Simulation summary

compound, system, method, remark, electric quadrupole coupling constant C_Q of the O-17 nucleus [MHz]
amorphous InGaZnO4 (cooled at 3 K/ps), "O atom (bonded to 2 Ga and 1 Zn; 2.83 Å from the defect) at an O vacancy holding one H (charge -1; as H on metal; the missing O was bonded to 1 Ga and 3 Zn; nearest metals Zn at 2.0 Å, Ga at 2.0 Å, In at 2.1 Å, Zn at 2.8 Å and Ga at 2.9 Å)", HSE06 on r2SCAN geometries, "such values missed their lab check; a learned potential made the glass; metals trap two of the electrons, and in HSE06 such forms are almost never as stable as charge +1", 5.01